Simulation summary

## monoclinic hafnium oxide in P2_1/c, cobalt atom occupying a hafnium lattice site (Co_{Hf}), overall spin moment 4 μB when the defect charge is -1, 3 μB when it is -2
HISS results
remark: the host also self-traps holes; from an extrapolated curve; such barriers missed their lab check, and real ones can be far lower
classical barrier for hole capture at charge state -2 (configuration-coordinate diagram): 0.51 eV